DFT results

Formula  Symmetry  Case  Functional  True tensile stress (at 13.8% tensile strain) [GPa]  True tensile stress (at 15% tensile strain) [GPa]
Mo (molybdenum)  Im-3m  periodically ordered alloy containing 1 Ca_Mo per 16 Mo lattice sites, neutral Mo15Ca supercell, space group Pm-3m, uniaxial tension along [100], transverse stresses relaxed  PBEsol  24.7  24.1